Calculated properties

[DFT-r2SCAN] Sc4AsTe3(201) surface (space group No. 65): surface energy = 0.4 J/m2
[DFT-PBEsol] TiZr5Sc3 (space group No. 189): formation energy = 0.0 eV/atom
[DFT-r2SCAN] W2VCa2Rb3O12 (space group No. 15): formation energy = -2.7 eV/atom
[DFT-HSE06] CuAg2AsS4 (space group No. 7): formation energy = -0.2 eV/atom
[r2SCAN+rVV10] 4H-GaAs(11-20) surface: ionization potential = 5.3 eV [expt.: GaAs (F-43m): ionisation energy 5.56 eV]
[r2SCAN+U] TiGeO4 (space group No. 65): volume = 10 Å³/atom
[DFT-HSE06] WBe3N4 (space group No. 215): volume = 9 Å³/atom
[DFT-r2SCAN] ordered Ta0.5Nb0.5Co3(331) surface (space group No. 225): surface energy = 2.8 J/m2